{"compound": "otherwise clean InAs(110)", "system": "reaction CH3* + H* → CH4(g) (recombinative desorption) at two bonded surface atoms (In-CH3 and As-H), 1.57 nm² cell", "method": "r²SCAN+rVV10", "R(C-H) in the transition-state geometry, new bond [Å]": 1.62, "d(In–C) at the TS (bond cleaved) [Å]": 2.34, "d(As–H) at the TS (bond cleaved) [Å]": 1.80, "minimum possible magnitude of the imaginary frequency at the saddle point [cm^-1]": 1197}
{"compound": "otherwise bare GaAs(110) with its in-plane lattice constants changed by +3.0%", "system": "reaction CH3* + H* → CH4(g) (recombinative desorption) at two bonded surface atoms (Ga-CH3 and As-H), cell cross-section 1.44 nm² parallel to the surface", "method": "r²SCAN+rVV10", "R(C-H) in the transition-state geometry, new bond [Å]": 1.57, "d(Ga–C) at the TS (bond cleaved) [Å]": 2.13, "d(As–H) at the TS (bond cleaved) [Å]": 1.84, "minimum possible magnitude of the imaginary frequency at the saddle point [cm^-1]": 1161}